DFT results

jeppeite (potassium hexatitanate), (100) face, outermost layer half a plane of O, subsurface K, from the bulk band edges
functional: HSE06
CBM depth below vacuum: 2.44 eV

Cr4InCuS8(110) in F-43m, outermost layer S, subsurface CrS and CuInCr2S4, from the bulk band edges
functional: r2SCAN
CBM depth below vacuum: 4.76 eV

Ga3Ir(100) in P4_2/mnm, outermost layer half a plane of Ga, subsurface 2 Ga and Ir, from the bulk band edges
functional: HSE06
CBM depth below vacuum: 4.19 eV

Sc7CoCl12(11-20) in R-3, outermost layer Cl, subsurface Cl, from the bulk band edges
functional: HSE06
CBM depth below vacuum: 3.62 eV

Sr6YGaB6O18(3-2-12) in R-3, outermost layer O, subsurface O and 2 O, from the bulk band edges
functional: r2SCAN
CBM depth below vacuum: 1.03 eV

Zn4B6O12Te(110) in I-43m, outermost layer half a plane of B, subsurface 2 O, from the bulk band edges
functional: r2SCAN
CBM depth below vacuum: 2.23 eV

MnGe2F6(010) in P2_1/c, outermost layer Ge, subsurface F, F and F, from the bulk band edges
functional: r²SCAN+U
CBM depth below vacuum: 2.12 eV

BeGeAsP(110) in I2_12_12_1, outermost layer P, subsurface BeGe, from the bulk band edges
functional: r2SCAN
CBM depth below vacuum: 4.36 eV